Calculated properties

We ran HSE06 on Ca2ThS4 in Cmmm and found that its theoretical smallest direct gap is 3.594 eV.

We ran MACE-MPA-0 (machine-learned potential) on La₃FeBi in R3m, no. 160 ((0001) plane strained biaxially by -1%) and found that its volume is 29.5 Å³ per atom.

We ran rev-vdW-DF2 on SnBiO₂Cl in I4mm, no. 107 and found that its elastic constant C33 is 38.28 GPa, its elastic constant C44 is 21.98 GPa and its Poisson's ratio (Hill average) is 0.259.

We ran PBEsol on HSE06 bands + spin-orbit coupling on Mg3ZnSe4 in P-43m (remark: doubtful) and found that its electron mobility at 300 K (mean over directions) is 357.2 cm²/(V s) and its hole mobility at 300 K (mean over directions) is 21.06 cm²/(V s).

We ran PET-OMAD-S+D3(BJ) (machine-learned potential) on ordered In₀.₂₅Ga₀.₅Al₀.₂₅As₀.₂₅Sb₀.₇₅ in Cm, no. 8 and found that its volume is 27.5 Å³ per atom.

We ran HSE06 on Ti₄NbCu₃ in P4/mmm, no. 123 and found that its density of states within about 0.2 eV of the Fermi level is 0.588 states/eV per atom, its spin polarisation near the Fermi level is -11.46 % and its largest spin moment on one atom is 0.998 μB.

We ran LAK on CdLaYAl in F4̄3m, no. 216 and found that its energy of formation is -0.39 eV per atom.

We ran OFR2 on BaLiN in I4mm, no. 107 and found that its mean electron mass is 0.27 electron masses.

When Ba₂SnS₄ in P2₁/m, no. 11 is calculated with GGA-PBEsol, the mean electron mass is 0.43 electron masses.

When Sr₂CaTe₃ in P3̄m1, no. 164 is calculated with GGA-PBEsol, the bulk modulus is 37 GPa.

We ran RS-DDH on As₂OSeS in P1, no. 1 (remark: doubtful: the cells may differ in a second way, such as a distortion that only some of them made, so their differences needn't come from the stated change) and found that its theoretical smallest direct gap is 2.796 eV.

We ran HISS+SOC on BaPbSO₆ in P312, no. 149 (remark: without LO-TO splitting) and found that its top optical phonon is 792 cm⁻¹.

We ran AK13 on SrCu₂F₆ in P3̄1m, no. 162 and found that its largest spin moment on one atom is 0.766 μB.

We ran GGA-PBEsol on CuSnAs in P6₃mc, no. 186 and found that its energy of formation is 0.06 eV per atom.

When AlB5N6 in P3m1 (+1.5% biaxial strain in the (0001) plane) is calculated with HSE06, the theoretical smallest direct gap is 6.682 eV.

We ran GGA-PBEsol on CrNi5 in F-43m (remark: not the ground state) and found that its bulk modulus is 193 GPa.